{"formula": "(1 0 1) LaZnPO surface", "sg": "P4/nmm", "case": "3.6 Å thick layer", "xc": "HSEsol+SOC", "theoretical energy gap [eV]": 2.6, "lab value": "bulk LaZnPO (P4/nmm): band gap 1.5 eV (approximate)"}
{"formula": "(101̄0) Cd₂ZnS₃ surface", "sg": "P6₃mc", "case": "6.9 Å thick layer", "xc": "HSE06", "theoretical energy gap [eV]": 2.7}